Computed values

At the r²SCAN+D3(BJ) level, BaAgPO₄ (I4̄) shows an energy of formation of -2.30 eV per atom.